Computed values

Task: estimate the HSE06 result for Y on Al's site next to interstitial H in wurtzite AlN (P63mc) (in its lowest form at each charge) (remark: not checked against measurements).
Answer: lowest of the three principal elastic dipole components, charge -1, Fermi level pinned to the VBM (positive = lattice dilation) 13.9 eV, intermediate principal value of the elastic dipole tensor (positive = expansive) for charge state -1, Fermi level at the VBM 22.6 eV and largest eigenvalue of the defect force-dipole tensor at charge -1, with the Fermi level at the valence band edge (positive when the defect expands the lattice) 29.1 eV

Task: estimate the B2GP-PLYP-D3(BJ)//ωB97X-D3(BJ) result for the gas-phase dissociative ionization e⁻ + IrClBr → IrCl⁺ + Br + 2 e⁻ (remark: not checked against measurements; includes a large, rough spin-orbit shift).
Answer: thermodynamic threshold (T = 0 K) 12.51 eV

Task: estimate the HSE06 on r²SCAN geometries result for an O atom (bonded to 1 In, 1 Ga and 1 Zn at 1.78 to 2.15 Å) in low-density amorphous InGaZnO4 (5.53 g/cm³) (pristine, quenched model 4) (remark: such values missed their lab check; a learned potential made the glass).
Answer: C_Q(¹⁷O) 5.55 MHz

Task: estimate the scalar-relativistic r²SCAN result for the potassium–iron neutral-atom pair in isolation (most stable electronic state found, plus sign indicates excess positive charge on the Fe side).
Answer: dipole moment at a separation of 1.8 Å -5.29 D, dipole moment at a separation of 2 Å -5.63 D, dipole moment at a separation of 2.2 Å -5.87 D and dipole moment at a separation of 2.4 Å -6.09 D

Task: estimate the transition-state theory on optB88-vdW//r²SCAN+rVV10 result for the reaction [C5H4N]* + MoCl5 → Cl* + [C5H4N]MoCl4* at a full inhibitor layer of pyridine (bound by pyridine → C5H4N* + ½ H2; 4.5 per nm²), less one molecule per cell, on clean (100)-oriented TiN surface (1.78 nm² periodic slab, gas held at 10 Pa) (remark: not checked against measurements; in the adsorbed product the ligand only bridges to the surface; other bonds change too; the product can fall back, so it assumes a further step that takes 1 s; with estimated vibrations).
Answer: base-10 logarithm of the per-site net rate in s⁻¹ at 250 °C, assuming no competing reactions -10.7, base-10 logarithm of the per-site net rate in s⁻¹ at 400 °C, assuming no competing reactions -8.3 and base-10 logarithm of the per-site net rate in s⁻¹ at 550 °C, assuming no competing reactions -6.8

Task: estimate the r²SCAN with semicore states result for a Zn atom (bonded to 4 O at 1.98 to 2.06 Å) in amorphous In-Ga-Zn oxide (In:Ga:Zn = 4:2:3) (defect-free, quenched sample 1) (remark: such values missed their lab check; a learned potential made the glass).
Answer: ⁶⁷Zn quadrupole coupling constant (C_Q) -13.1 MHz

Task: estimate the ωB97X-D3(BJ) result for gaseous TaFCl3⁻ (singlet, anion of: trichlorofluorotantalum).
Answer: ZPVE 0.136 eV, lowest normal-mode frequency (harmonic) 32 1/cm and highest ν_harm 614 1/cm

Task: estimate the harmonic transition-state theory on rev-vdW-DF2 result for SiBr2I2(a) → SiBrI2(a) + Br(a) on the Si-terminated (112) face of the tetragonal polymorph of MoSi2 (remark: this method missed its lab check on barriers; the barrier may be far too high, as the path may not begin at the reactant's lowest pose; the saddle is mainly another motion than the bond's breaking).
Answer: log10 of the backward rate constant in site⁻¹ s⁻¹ at 300 °C and unit coverages -3.2 and reactive sticking coefficient at 300 °C (log10) -0.6

Q: What does ωB97M-V//ωB97X-D3(BJ) give for gaseous ZrF4(NMe3) (name: tetrafluoro(trimethylamine)zirconium)?
A: The N 2p contribution to the orbital from which the electron is removed in vertical ionisation is 56 %, the H 1s contribution to the orbital from which the electron is removed in vertical ionisation is 21 %, the C 2p contribution to the orbital from which the electron is removed in vertical ionisation is 10 %, the F 2p contribution to the orbital from which the electron is removed in vertical ionisation is 4 % and the r_rms of the orbital vacated on vertical ionisation is 1.7 Å.

Q: What does RPBE//r²SCAN+rVV10 give for the reaction C7H5O* + H2O → benzaldehyde + OH* at a full inhibitor layer of benzaldehyde (bound by benzaldehyde → C7H5O* + ½ H2; 2.5 per nm²) on clean ruthenium (0001) surface (1.57 nm² surface unit cell) (remark: r2SCAN+rVV10 missed its lab check on layers' densities and losses; includes a rearrangement of the surface)?
A: The barrier height measured from the adsorbed state is 1.27 eV.

Q: What does DLPNO-CCSD(T)/CBS//B3LYP-D4 plus ωB97M-V/SMD solvation give for the aqueous cleavage of the Si-F bond of SiH3-F by acid hydrolysis with H3O⁺ (3 further explicit waters, etchant at 1 mol/L, associative path) (remark: this method missed its lab check; no saddle was found, so a constrained structure stands in for it; probably too high, as the hydronium must stay beside the bond)?
A: The Gibbs free energy change at 25 °C from the separated reactants to transition state 1 (Si-O bond-forming step) is 52.4 kJ mol⁻¹.

Task: estimate the ωB97M-V//ωB97X-D3(BJ) result for gaseous RuOI2 (name: diiodooxoruthenium) (remark: a ground state's spin is unsure).
Answer: ΔE_elec(triplet − singlet) 0.17 eV

Task: estimate the HSE06 ΔSCF on r²SCAN geometries result for Se on Si's site next to interstitial F in diamond cubic Si (Fd-3m) (charge +1, atom: Se with 6 Si at 2.40 to 3.04 Å and 1 F at 2.49 Å, part of the defect) (remark: such values missed their lab check, which had only other elements; one k-point can split like atoms by about 0.3 eV; less sure, as charge may have moved towards the hole).
Answer: Se 3d core-level shift with respect to Se_Si in the 0 charge state 0.13 eV

Q: What does HSE06 give for an O vacancy near the interface of ZrO2/SiO2 on Si(001) (site bound to 2 Si in amorphous SiO2, 2.2 Å from interface 1, where SiO2 meets the upper (001) face of silicon) (remark: one site in one model; one charge is only metastable; not converged with the cell's size; this method missed its lab check; includes rebonding)?
A: The optical (vertical) transition level ε_opt(+2→+1) above the valence band edge of Si is 1.37 eV, the E_rel (q: +2 → +1, after the vertical transition) is 2.20 eV and the mass-weighted displacement ΔQ between charge states +2 and +1 is 16.4 amu^½ Å.

Q: What does ωB97M-V/SMD//B3LYP-D4 give for the aqueous cleavage of the Si-O bond of Si(CH2NH2)(OH)2-OSiH3 (a cluster model of a low-k film or a silane's monolayer) by water (3 further explicit waters, in pure water, associative path) (remark: this method missed its lab check)?
A: The free energy of activation ΔG_act (25 °C, max. rise from reactants or any prior minimum) is 51.2 kJ mol⁻¹ and the log10 of the Eyring rate constant per bond (s⁻¹) in pure water at 25 °C is 3.8.

Task: estimate the harmonic transition-state theory on rev-vdW-DF2 result for the reaction Al(CH3CH(CH2)CH3)2(Me-amd)* → Al(CH3CH(CH2)CH3)2* + Me-amd* on Al-terminated RuAl(100) (Me-amd: N,N'-dimethylacetamidinate) (remark: this method missed its lab check on barriers; no saddle was found on the path).
Answer: log10 of the forward rate constant in s⁻¹ at 200 °C 12.0, log10 of the forward rate constant in s⁻¹ at 300 °C 12.4, log10 of the forward rate constant in s⁻¹ at 400 °C 12.7, log10 of the backward rate constant in site⁻¹ s⁻¹ at 300 °C and unit coverages 10.1 and reactive sticking coefficient at 300 °C (log10) 0.0

Q: What does r²SCAN-D4//ωB97X-D3(BJ) give for the gas-phase dissociation SiMe(OMe)3 → SiMe(OMe)2 + OCH3 (remark: not checked against measurements)?
A: The bond dissociation energy (BDE) at 0 K is 4.90 eV.

Q: What does RPBE give for a single Cu atom adsorbed on a pseudomorphic Zn single layer on Cu(100) (remark: not checked against measurements; the added element's arrangement is assumed)?
A: The minimum activation energy for surface diffusion by hopping is 0.390 eV and the adatom–substrate atom exchange barrier is 0.414 eV.

Task: estimate the LAK + Boltzmann transport with a constant mean free path result for tetragonal Pt5SbSi (No. 123) (DFT-r2SCAN optimised crystal structure) (remark: the same calculation in r2SCAN missed its lab check).
Answer: ordinary RH (B ∥ a, B → 0, 295 K) -4.33 ×10⁻¹⁰ m³/C, ordinary part of the weak-field Hall coefficient at 295 K for H//c (RH < 0 if electron-like) 1.45 ×10⁻¹⁰ m³/C and directional mean of the ordinary Hall coefficient for ωcτ ≪ 1 at 295 K (RH < 0 for electrons) -2.40 ×10⁻¹⁰ m³/C

Task: estimate the PBEsol result for perovskite-phase SrTiO3 with Ba occupying 1 of the Sr sites in 4 formula units ((001) film clamped to the lattice of SrRuO3, space group Pm, pseudocubic axes a ≤ b) (remark: not checked against measurements; for one orientation of the dopants; omits the quantum motion that keeps real SrTiO3 non-polar; includes local shifts around the defects).
Answer: mean Ti polar displacement ⟨ua⟩ 0.027 Å, average polar displacement of Ti along b 0.027 Å and c component of the average Ti polar displacement 0.098 Å

Q: What does HISS give for O-site F in amorphous Ga-Zn mixed oxide ([Ga]:[Zn] = 1:2) (O site with d(O–Ga) = 1.85 Å and d(O–Zn) = 1.97, 2.02, 2.12 Å in the defect-free cell) (remark: a learned potential made the glass; not checked against measurements; one site in one model)?
A: The (+/-) charge transition level below the CBM is 0.10 eV.

Task: estimate the DD-RSH-CAM result for germanium incorporated on the lanthanum sublattice (Ge_La) in cubic La2O3 (8a site, CN = 6 (O), d_avg = 2.45 Å) (remark: this method missed its lab check).
Answer: q_max (stable charge states) 1 e and lower limit of the stable charge states -1 e

Q: What does r²SCAN + Boltzmann transport with a constant mean free path give for TaNiP2 (Pnma) (r2SCAN structure, axes b < a < c) (remark: this method missed its lab check)?
A: The ordinary RH (B ∥ a, B → 0, 295 K) is 12.3 ×10⁻¹⁰ m³/C, the low-field ordinary Hall constant at 295 K for a field applied along the b direction (positive if hole-like) is 3.58 ×10⁻¹⁰ m³/C, the ordinary part of the weak-field Hall coefficient at 295 K for H//c (RH < 0 if electron-like) is 2.53 ×10⁻¹⁰ m³/C and the directional mean of the ordinary Hall coefficient for ωcτ ≪ 1 at 295 K (RH < 0 for electrons) is 6.13 ×10⁻¹⁰ m³/C.

Q: What does HSE06 + Boltzmann transport with a constant mean free path give for YRhIn (P-62m) (r2SCAN structure) (remark: not checked against measurements)?
A: The transverse orbital magnetoresistance Δρ/ρ at Bλ = 100 T nm (averaged over three axes) is 3.2 %, the transverse orbital magnetoresistance Δρ/ρ at Bλ = 1000 T nm (averaged over three axes) is 54 %, the longitudinal orbital magnetoresistance Δρ/ρ at Bℓ = 100 T nm, averaged over three axes is 1.9 % and the longitudinal orbital magnetoresistance Δρ/ρ at Bℓ = 1000 T nm, averaged over three axes is 29 %.

Q: What does HSE06 on r²SCAN geometries give for an O atom (bonded to 2 In, 1 Ga and 1 Zn at 1.86 to 2.30 Å) in amorphous In-Ga-Zn oxide (In:Ga:Zn = 3:1:2) (defect-free, quenched sample 7) (remark: such values missed their lab check; a learned potential made the glass)?
A: The C_Q(¹⁷O) is 3.02 MHz.

Q: What does r²SCAN give for wurtzite Zn0.67Mg0.33O with Sr on 8.33% of the cation sites (stress-free, one quasi-random Zn28Mg16Sr4O48 cell) (remark: not checked against measurements)?
A: The a is 3.311 Å and the c-axis length is 5.217 Å.

Q: What does r²SCAN give for Co on Ta's site in TiTaN2 (I41/amd) (an ordered alloy) (remark: not checked against measurements)?
A: The solution energy of Co relative to bulk Co and bulk Ta is 1.39 eV.

Task: estimate the LAK on r²SCAN geometries result for an O atom (bonded to 3 In and 1 Zn; 2.62 Å from the defect) at an O vacancy holding one H (charge -1; as H on metal; the missing O was bonded to 3 In and 1 Zn; nearest metals Zn at 1.6 Å, In at 2.1 Å, In at 2.2 Å, In at 3.6 Å and In at 3.7 Å) in amorphous phase of In-Ga-Zn-O with 4:1:1 cation stoichiometry (remark: such values missed their lab check; a learned potential made the glass; it may ionize in a larger cell; metals trap two of the electrons, and in HSE06 such forms are almost never as stable as charge +1; includes a lasting rearrangement of the glass; the sign means little, as η is near 1).
Answer: C_Q(¹⁷O) 2.13 MHz

Task: estimate the PBEsol result for the band of the symmetric N-H stretch of weakly hydrogen-bonded NH2 bonded to Si (4 modes per cell) at the reacting site before the step N-H* + SiMe3(NMe2) → N-SiMe2(NMe2)* + CH4 on NH2/NH-terminated β-Si3N4(0001) (6.0 NH2 nm⁻², 6.0 NH nm⁻²) (1.5 nm² supercell) (remark: such values missed their lab check in r2SCAN+rVV10).
Answer: harmonic vibrational frequency (intensity-weighted average) 3367 1/cm

Q: What does PBEsol ΔSCF on r²SCAN+rVV10 geometries give for a C atom (bonded to 2 C, and to 3 Mo of the surface; one of 2 alike) of intact adsorbed 3-hexyne on Mo(110), with half a layer of O in threefold hollows (2×1) (coverage 0.89 per nm²) (remark: not checked against measurements; a bond of the surface opens)?
A: The core-level C 1s binding-energy shift (relative to C bonded to 2 C in gaseous hexyne, after adding the adsorbate-free surface's work function) is -0.93 eV.

Task: estimate the HSE06-D3(BJ)//r²SCAN+rVV10 result for the reaction C3H7Cl2Si* + H2O → C3H8Cl2OSi + H* at a full inhibitor layer of trichloro(propyl)silane (bound by Si(nPr)Cl3 + H* → SiC3H7Cl2* + HCl; 2.5 per nm²) on a-HfO2 (6.7 OH/nm²) (1.19 nm² surface unit cell) (remark: r2SCAN+rVV10 missed its lab check on layers' densities and losses; one patch of a glass that a learned potential made; other bonds change too).
Answer: ΔE_rxn (separated reactants → adsorbed products) 0.60 eV, E(separated products) − E(separated reactants) 1.12 eV and energy cost of desorbing the volatile by-product 0.52 eV

Task: estimate the LAK on r²SCAN geometries result for an O atom (bonded to 2 Ga and 1 Zn; 2.54 Å from the defect) at an O vacancy (charge 0; the missing O was bonded to 2 In, 1 Ga and 1 Zn; nearest metals In at 1.4 Å, Ga at 1.6 Å, In at 2.5 Å, Zn at 2.6 Å and Ga at 3.7 Å) in amorphous phase of In-Ga-Zn-O with 1:3:2 cation stoichiometry (remark: such values missed their lab check; a learned potential made the glass).
Answer: C_Q(¹⁷O) 3.88 MHz